Crystal  Space group  Functional  Result  lab value
monoclinic ordered GaTa₀.₂₅Nb₀.₇₅O₄  C2, no. 5  MACE-MPA-0 (machine-learned potential)  Voigt–Reuss–Hill shear modulus 67.18 GPa; Young's modulus E in the Hill approximation 179.0 GPa; maximum phonon frequency at Γ (simulation cell) 782.8 cm^-1; GaTaO₄–GaNbO₄ mixing energy (P2/c endmembers as reference) -0.759 meV atom⁻¹; νH 0.332; isotropic aggregate VP 6.562 km/s  -
monoclinic CsBr₂  C2/m, no. 12  PET-OMAD-S (machine-learned potential)  Voigt–Reuss–Hill shear modulus 3.37 GPa; Young's modulus E in the Hill approximation 9.04 GPa; νH 0.342; isotropic aggregate VP 1.956 km/s; transverse wave speed cT in a polycrystalline solid 0.959 km/s; ΘD (elastic) 90.66 K  -
tetragonal CaAuZn₃  I4mm, no. 107  PET-OMat-S (machine-learned potential)  Voigt–Reuss–Hill shear modulus 12.53 GPa; Young's modulus E in the Hill approximation 35.10 GPa; elastic tensor component C11 62.86 GPa; elastic tensor component C12 51.17 GPa; elastic tensor component C13 58.32 GPa; elastic tensor component C33 85.79 GPa  -
monoclinic Na₄SiCN₄  C2/m, no. 12  DFT-PBEsol  Voigt–Reuss–Hill shear modulus 18.93 GPa; Young's modulus E in the Hill approximation 49.25 GPa; maximum phonon frequency at Γ (simulation cell) 1971 cm^-1; Na₂CN₂–Na₂SiN₂ mixing energy (C2/m endmembers as reference) 27.03 meV atom⁻¹; νH 0.301; isotropic aggregate VP 5.505 km/s  -
orthorhombic PbSn₃Te₂Se₂  Cmmm, no. 65  WC  Voigt–Reuss–Hill shear modulus 30.02 GPa; Young's modulus E in the Hill approximation 75.61 GPa; νH 0.260; isotropic aggregate VP 3.696 km/s; transverse wave speed cT in a polycrystalline solid 2.106 km/s; ΘD (elastic) 224.4 K  -
ZnSe  Cmc21  DFT-PBEsol  Voigt–Reuss–Hill shear modulus 28.14 GPa; Young's modulus E in the Hill approximation 73.76 GPa; νH 0.310; isotropic aggregate VP 4.370 km/s; transverse wave speed cT in a polycrystalline solid 2.292 km/s; ΘD (elastic) 270.9 K  ZnSe (F-43m): shear modulus = 29 GPa (polycrystal, 298 K), Young's modulus = 70 GPa, Poisson's ratio = 0.28 (polycrystal, CVD), longitudinal speed of sound = 4.27 km/s (298 K), transverse speed of sound = 2.46 km/s, Debye temperature = 276 K
orthorhombic VCr₃Fe₁₀  Amm2, no. 38  MACE-MPA-0 (machine-learned potential)  Voigt–Reuss–Hill shear modulus 88.71 GPa; Young's modulus E in the Hill approximation 226.0 GPa; maximum phonon frequency at Γ (simulation cell) 248.6 cm^-1; Cr₂Fe₅–V₂Fe₅ mixing energy (I4/mmm endmembers as reference) -2.223 meV atom⁻¹; νH 0.274; isotropic aggregate VP 6.114 km/s  -
CsCl-type H₄NF  -  DFT-HSE06  Voigt–Reuss–Hill shear modulus 20.05 GPa; Young's modulus E in the Hill approximation 52.80 GPa; elastic tensor component C11 88.79 GPa; elastic tensor component C12 27.58 GPa; elastic tensor component C44 15.01 GPa; νH 0.317  -
HgAlBSnO6  R3  DFT-r2SCAN  Voigt–Reuss–Hill shear modulus 24.48 GPa; Young's modulus E in the Hill approximation 68.35 GPa; νH 0.396; isotropic aggregate VP 4.745 km/s; transverse wave speed cT in a polycrystalline solid 1.967 km/s; ΘD (elastic) 290.3 K  -
orthorhombic ordered Cd₀.₈Hg₀.₂S₀.₆Se₀.₄  Imm2, no. 44  PET-MAD-S 1.6 (machine-learned potential)  Voigt–Reuss–Hill shear modulus 14.50 GPa; Young's modulus E in the Hill approximation 39.92 GPa; νH 0.376; isotropic aggregate VP 3.617 km/s; transverse wave speed cT in a polycrystalline solid 1.611 km/s; ΘD (elastic) 180.7 K  -
Mn8V3FeAl4  Pm-3m  PET-OMat-S (machine-learned potential)  Voigt–Reuss–Hill shear modulus 96.84 GPa; Young's modulus E in the Hill approximation 237.4 GPa; maximum phonon frequency at Γ (simulation cell) 387.1 cm^-1; Mn₂FeAl–Mn₂VAl mixing energy (Fm3̄m endmembers as reference) 0.117 meV atom⁻¹; νH 0.226; isotropic aggregate VP 6.529 km/s  -
cubic ordered Ta₀.₇₅Nb₀.₂₅Fe₃  Im3̄m, no. 229  SevenNet-0 (machine-learned potential)  Voigt–Reuss–Hill shear modulus 23.81 GPa; Young's modulus E in the Hill approximation 67.70 GPa; maximum phonon frequency at Γ (simulation cell) 218.9 cm^-1; NbFe₃–TaFe₃ mixing energy (Pm3̄m endmembers as reference) -0.184 meV atom⁻¹; νH 0.422  -
tetragonal Cu₅Al₁₁  P4mm, no. 99  PET-MAD-S 1.6 (machine-learned potential)  Voigt–Reuss–Hill shear modulus 49.51 GPa; Young's modulus E in the Hill approximation 128.1 GPa; elastic tensor component C11 183.1 GPa; elastic tensor component C12 66.11 GPa; elastic tensor component C13 62.33 GPa; elastic tensor component C33 180.6 GPa  -
orthorhombic ordered In₀.₇₅Ga₀.₂₅P₀.₅Sb₀.₅  Amm2, no. 38  GAM  Voigt–Reuss–Hill shear modulus 26.61 GPa; Young's modulus E in the Hill approximation 65.96 GPa; maximum phonon frequency at Γ (simulation cell) 270.3 cm^-1; νH 0.240; Vickers hardness HV from an empirical formula 4.018 GPa; isotropic aggregate VP 3.980 km/s  -
trigonal ordered Cd₀.₅Hg₀.₅S₀.₂₅Se₀.₇₅  P3m1, no. 156  Stillinger-Weber (force field)  Voigt–Reuss–Hill shear modulus 26.17 GPa; Young's modulus E in the Hill approximation 67.90 GPa; elastic tensor component C11 93.45 GPa; elastic tensor component C12 39.80 GPa; elastic tensor component C13 35.11 GPa; elastic tensor component C33 95.92 GPa  -
monoclinic ordered In₀.₅Al₀.₂₅Ga₀.₂₅P₀.₅As₀.₅  P2, no. 3  DFT-r2SCAN  Voigt–Reuss–Hill shear modulus 39.40 GPa; Young's modulus E in the Hill approximation 99.92 GPa; InGaPAs–InAlPAs mixing energy (P2221 endmembers as reference) 1.127 meV atom⁻¹; νH 0.268; Vickers hardness HV from an empirical formula 5.949 GPa; isotropic aggregate VP 5.184 km/s  -